crystal; symmetry; system; theory; remark; result
bare (100) face of TiN; -; "reaction [C5H4N]* + Ru(chd)(CO)3 → [C5H4N]Ru(chd)(CO)2* + CO (Ru(chd)(CO)3 = tricarbonyl(1,3-cyclohexadiene)ruthenium) at a full inhibitor layer of pyridine (bound by pyridine → C5H4N* + ½ H2; 4.5 per nm²), cell footprint 1.78 nm², gas pressure set to 10 Pa"; transition-state theory on r2SCAN+rVV10; "not checked against measurements; from a constrained structure, not a true saddle; its electronic state is in doubt; with estimated vibrations"; "log10 of the prefactor of the reaction from the adsorbed state in s⁻¹ (250 °C) 11.3; log10 of the rate constant of the reaction from the adsorbed state in s⁻¹ (250 °C) -50.8"
otherwise bare NiAl(110) slab with adsorbed methanol; -; intact molecule, surface coverage 1.08 nm^-2; r2SCAN+rVV10; this method missed its lab check; adsorption energy (negative if bound) -0.81 eV
amorphous InGaZnO_x (In/Ga/Zn molar ratio 1/1/2); -; "Zn atom (bonded to 3 O and 2 H; to 4 O without the defect; 1.91 Å from the defect) at an O vacancy holding two H (charge 0; as two H on metals; the missing O was bonded to 1 In, 1 Ga and 2 Zn; nearest metals In at 1.9 Å, Zn at 2.4 Å, Zn at 2.4 Å, Ga at 2.7 Å and Zn at 3.4 Å)"; DFT (r2SCAN); "not checked against measurements; a learned potential made the glass; includes a lasting rearrangement of the glass; with the core hole its sign may differ"; "initial-state Zn 1s binding-energy shift (relative to its element's mean in the defect-free film) 0.91 eV; initial-state Zn 1s binding-energy shift (relative to the same atom without the defect) 0.74 eV"
Rh(CH2CHCH2)3 adsorbed on Rh(111) with a precoverage of 3.2 CH2CHCH2 nm⁻²; -; periodic surface cell of 1.57 square nanometres; r2SCAN+rVV10//rev-vdW-DF2; "the same calculation in rev-vdW-DF2 missed its lab check on clean surfaces; the slab's lower magnetic state isn't used"; adsorption energy (negative if bound) -0.52 eV
HI(ads) → H(ads) + I(ads) on Ru(0001) with 5.9 I atoms per nm² preadsorbed; -; periodic surface cell of 1.02 square nanometres; harmonic transition-state theory on rev-vdW-DF2; "this method missed its lab check on clean surfaces' barriers; any barrier to entering the layer is left out; the saddle is mainly another motion than the bond's breaking"; log10 of the reaction probability per collision from the gas (300 °C, if the layer doesn't block it) 0.0
a single O adatom on bare β-Si3N4(0001); -; -; r2SCAN+rVV10; "this method missed its lab check on barriers; the surface is metastable, as it has a lower form"; hopping diffusion barrier in the easiest direction 1.403 eV
reaction SnCl2I2(g) + e⁻ → SnCl2I⁺(g) + I(g) + 2e⁻; -; -; B2GP-PLYP-D3(BJ)//ωB97X-D3(BJ); not checked against measurements; thermochemical threshold energy at 0 K 10.65 eV
a Zn vacancy with added H near the interface of amorphous HfO2 on amorphous InGaZn4O7; -; 2.2 Å into the amorphous InGaZn4O7 from interface 1; hybrid DFT (HSE06); "one site in one model; the passivant doesn't stay bonded at the defect; its depth differs with its charge"; "net spin moment (charge state -1) 0.00 μB; length of the H atom's shortest bond, to O (charge state -1) 1.012 Å; intrinsic atomic orbital (IAO) charge of the H atom (charge state -1) 0.35 e"
Au; Fm-3m, #225; Se on Au's site at the intrinsic stacking fault on (111); r2SCAN (VASP); -; "Bader charge of Se (on the site nearest the fault plane) -0.1 e; shortest Se-Au distance (on the site nearest the fault plane) 2.859 Å; displacement of Se off its site (on the site nearest the fault plane) 0.17 Å; Bader charge of Se (far from the fault) -0.1 e; shortest Se-Au distance (far from the fault) 2.942 Å; displacement of Se off its site (far from the fault) 0.00 Å"
Hf0.5Zr0.5O2 (polar orthorhombic, No. 29) doped with Gd and Nb on 12.5% and 12.5% of the cation sites respectively; -; unstressed, a single quasi-random Hf12Zr12Gd4Nb4O64 supercell, uniform P reversal in which polar and spacer layers trade places; r2SCAN+rVV10; 4f levels left out; "volume per cation site (at the transition state) 34.30 Å³; computed band gap (at the transition state) 3.61 eV"
a free-standing (111) film of 3 cation layers cut from non-polar orthorhombic (Pbcn) HfO2; -; indexed on a 4.9 × 5.7 × 5.2 Å cell, bare; LDA on r2SCAN+rVV10 geometries; "not checked against measurements; it may have no barrier to the lower form; only metastable"; "surface energy (mean of both faces) 1.56 J/m2; energy relative to the bulk monoclinic (P21/c) phase 963.9 meV per cation; magnitude of the difference between its faces' vacuum levels 0.00 eV"
amorphous InZnO_x (In/Zn = 1/3); -; "Zn atom (neighbours O at 1.93, 1.94, 2.00 and 2.04 Å; nearest metal Zn at 2.99 Å; 4.14 Å from the defect) at an O vacancy holding two H (charge +1; as two H on metals; the missing O was bonded to 4 Zn; nearest metals Zn at 1.7 Å, Zn at 2.0 Å, Zn at 2.5 Å, Zn at 3.2 Å and Zn at 3.5 Å)"; HSE06 on r2SCAN geometries; "a learned potential made the glass; the structure isn't a minimum in HSE06; this form is never the stable one in HSE06"; "net s spin on the atom (in its PAW sphere) -0.003 electrons; net p spin on the atom (in its PAW sphere) 0.001 electrons; net d spin on the atom (in its PAW sphere) 0.012 electrons"
freestanding 1T-ZrSe2 monolayer with one Zr adatom; -; -; rev-vdW-DF2; "a carrier spreads over the cell; such values missed their lab check"; "transition level above valence band (+2/+1) -0.05 eV; transition level below conduction band (+2/+1) 0.51 eV; transition level relative to the vacuum level (+2/+1) -5.82 eV"
CuAl2; I4/mcm; P migration by the interstitial mechanism; RPBE on rescaled r2SCAN geometries; not checked against measurements; "migration barrier for diffusion in three dimensions (without zero-point energy) 1.28 eV; migration barrier for diffusion in three dimensions (with zero-point energy from r2SCAN) 1.26 eV"
bare NiSi(010) slab cut from the Pnma cell with b as its shortest edge; -; "reaction MoCl5 → MoCl4* + Cl* at a full inhibitor layer of aniline (bound by aniline → C6H6N* + H*; 2.7 per nm²), cell footprint 1.13 nm², gas pressure set to 10 Pa"; transition-state theory on r2SCAN+rVV10; "not checked against measurements; an unconfirmed saddle; the slab has a lower form; with estimated vibrations"; "Arrhenius activation energy of the reaction from the adsorbed state (400 °C) 0.42 eV; log10 of the prefactor of the reaction from the adsorbed state in s⁻¹ (400 °C) 13.2; log10 of the rate constant of the reaction from the adsorbed state in s⁻¹ (400 °C) 10.1; log10 of the reverse rate constant in s⁻¹ (400 °C) 9.9; log10 of the forward rate per site in s⁻¹, ignoring the reverse reaction (400 °C) 4.1"
the gas-phase dissociative ionization e⁻ + Si(NMe2)(OMe)2 → Si(NMe2)(OMe)⁺ + OCH3 + 2 e⁻; -; -; CCSD(T)//ωB97X-D3(BJ); not checked against measurements; thermochemical threshold energy at 0 K 10.86 eV
polar orthorhombic (Pca21) HfO2 with V on 6.25% of the cation sites and N on 3.12% of the anion sites; -; zero stress, one Hf30V2O62N2 special quasirandom structure (SQS); r2SCAN+rVV10; -; "density 10.187 g/cm³; effective polar phonon frequency 301 cm-1"
4H-polytype SiC, (000-1) surface with bilayer steps, remaining dangling bonds terminated by H; -; "reaction C3H8(g) → CH(CH3)2* + H* (dissociative adsorption; CH(CH3)2 goes to the Si atom and H to the C atom) at an atom of a step's edge and a top atom bonded to it (bare Si and bare C), 2.62 nm² simulation cell"; rev-vdW-DF2//r2SCAN+rVV10; r2SCAN+rVV10 missed its lab check on barriers; "activation barrier (from the adsorbed state) 1.53 eV; transition-state energy (relative to the separated reactants) 1.16 eV; reverse barrier 3.27 eV; overall barrier (largest rise from any state to a later one) 1.53 eV"
α-cristobalite SiO2(101) slab terminated with F at an areal density of 4.9 nm⁻²; -; "etch step (*O)SiF3 + H2O(g) → *OH + SiF3(OH)(g) (H2O breaking the last Si-O back bond; once the site has reacted with 2 HF), lateral cell size: 1.63 nm²"; r2SCAN+rVV10; -; "highest occupied level of the slab (after the step, with any gaseous product gone, relative to vacuum) -8.83 eV; lowest unoccupied level of the slab (after the step, with any gaseous product gone, relative to vacuum) -2.01 eV; change in the cell's outward dipole (after the step, with any gaseous product gone, from the surface before the step) 0.28 e Å"
MgPt5P; P4/mmm, #123; r²SCAN geometry; DFT (r2SCAN); -; mean Fermi velocity 6.09 ×10⁵ m/s
initially bare Ir(111), after adsorbing 5.2 H per nm²; -; removal of one surface atom as IrH(g), 0.76 nm² cell; rev-vdW-DF2//r2SCAN+rVV10; "not checked against measurements; an upper bound"; removal energy (at the easiest site found, with any ligands taken from the surface) 8.58 eV
polar orthorhombic (Pca21) ZrO2 with Cd on 3.12% of the cation sites and compensating vacancies on 1.56% of the O sites; -; unstressed, one Zr31CdO63 SQS, uniform polarization inversion, SA-type oxygen displacement across the cation planes, Pbcm structure on the path; HSE06 on r2SCAN+rVV10 geometries; not checked against measurements; switching barrier 161.5 meV per formula unit
Pca2_1 Hf0.5Zr0.5O2 (110) slab in vacuum (8 cation layers); -; unpassivated surfaces, +1.5% equibiaxial strain, polar direction c, Hf and Zr ordered in alternate layers; r2SCAN+rVV10; not checked against measurements; "mean bond length in cation layer 1 (counted from the surface, mean of both faces) 2.074 Å; mean bond length in cation layer 2 (counted from the surface, mean of both faces) 2.142 Å; mean bond length in cation layer 3 (counted from the surface, mean of both faces) 2.145 Å; mean bond length in cation layer 4 (counted from the surface, mean of both faces) 2.151 Å"
formation of the [Ir(OH)4(H2O)2]⁻ anion by H⁺ release from aqueous [Ir(OH)3(H2O)3]; -; -; ωB97M-V/SMD//B3LYP-D4 with 12 explicit outer waters plus a DLPNO-CCSD(T) correction found without them; "the same calculation in ωB97M-V/SMD missed its lab check; the method's mean absolute error on like measurements is 1.9 log units"; pKa at 25 °C 10.6
ZrO2 (polar orthorhombic, No. 29) doped with La and Ta on 3.12% and 3.12% of the cation sites respectively; -; no applied stress, random alloy modelled by one Zr30LaTaO64 SQS, single-domain, axis convention: 1 the longest axis, 3 parallel to P on the fluorite-referenced branch; DFT (LDA); not checked against measurements; "elastic constant C11 386 GPa; elastic constant C22 388 GPa; elastic constant C33 359 GPa; elastic constant C23 133 GPa; elastic constant C13 124 GPa; elastic constant C12 162 GPa"
Si2N2O; Cmc21; Fe on Si's site, charge -2, spin 2, about C1 symmetry, nucleus: N with 2 Si at 1.64 Å and 1 Fe at 1.98 Å, 1.98 Å from the atom with the most spin; PBEsol on HSE06 geometries; -; "isotropic ¹⁴N hyperfine coupling a 2.60 MHz; axial ¹⁴N hyperfine coupling b (A∥ = a + 2b) 0.64 MHz; quadrupole coupling eQVzz/h of ¹⁴N 0.77 MHz; net spin on the atom (in its Voronoi cell) 0.086 electrons"
dissociative electron attachment to gas-phase GeCl3I yielding GeCl3⁻ + I; -; -; r2SCAN-D4//ωB97X-D3(BJ); not checked against measurements; thermochemical threshold energy at 0 K -1.28 eV
polar orthorhombic (Pca21) Hf0.5Zr0.5O2 with Ga on 6.25% of the cation sites and compensating vacancies on 1.56% of the O sites; -; (111) film, -1% biaxial strain, Hf15Zr15Ga2O63 SQS cell, homogeneous polarization switching via the tetragonal phase; r2SCAN+rVV10; "this method missed its lab check; the tetragonal structure is distorted; real films switch at far lower fields"; "intrinsic coercive field from the path's steepest slope (forward) 11.7 MV/cm; intrinsic coercive field from the path's steepest slope (backward) 5.5 MV/cm"
breaking of the B-O bond in a cluster model of B2O3, B(OH)2-OB(OH)2, by HF with H3O⁺ participation in the aqueous phase; -; 3 additional explicit water molecules, 1 M preassociated etchant, associative pathway; ωB97M-V/SMD//B3LYP-D4; "this method missed its lab check; the change with temperature is unreliable"; "Gibbs energy barrier at 80 °C (largest rise from the reactants or any minimum reached first) 60.9 kJ/mol; log10 of the Eyring rate per bond in s⁻¹ (80 °C, 1 mol/L of preassociated etchant) 3.9"
amorphous InGaZnO4; -; "In atom (bonded to 6 O; 3.50 Å from the defect) at an O vacancy (charge 0; the missing O was bonded to 2 In and 2 Zn; nearest metals In at 1.7 Å, Zn at 1.8 Å, In at 2.4 Å, Ga at 3.0 Å and Zn at 3.5 Å)"; DFT (r2SCAN); "not checked against measurements; a learned potential made the glass; includes a lasting rearrangement of the glass; with the core hole its sign may differ"; "initial-state In 1s binding-energy shift (relative to its element's mean in the defect-free film) 0.21 eV; initial-state In 1s binding-energy shift (relative to the same atom without the defect) 0.07 eV"
unsupported MgO(110) film (NaCl structure, Fm-3m, 10 cation layers); -; 2×2 slab model with a 50 Å² cross section, 2 HF added to each of its two faces; r2SCAN+rVV10; not checked against measurements; "mean bond length in cation layer 1 (counted from the surface, mean of both faces) 2.006 Å; mean bond length in cation layer 2 (counted from the surface, mean of both faces) 2.072 Å; mean bond length in cation layer 3 (counted from the surface, mean of both faces) 2.096 Å; mean bond length in cation layer 4 (counted from the surface, mean of both faces) 2.092 Å; mean bond length in cation layer 5 (counted from the surface, mean of both faces) 2.094 Å"
BCl3 adsorbed on bare cubic TaN(100), distorted; -; coverage 0.65 per nm², intact; vdW-DF2; "the same calculation in r2SCAN+rVV10 missed its lab check; distant slab atoms move, so it may depend on the cell's size; the thin slab distorts; the surface is metastable, as it has a lower form; a bond of the surface opens"; adsorption energy (negative if bound) -2.32 eV